Calculated properties

* sulfur vacancy with added NH near the interface of amorphous HfO2 on monolayer MoS2, defect depth 1.5 Å from interface 1, host monolayer MoS2: TASK (remark: one site in one model; shallow levels aren't counted; the passivant doesn't stay bonded at the defect; includes a wider rearrangement of the stack) charge state of lowest formation energy for E_F at the MoS2 monolayer VBM 2 e, thermodynamically stable charge state q at E_F = E_c of monolayer MoS2 0.00 e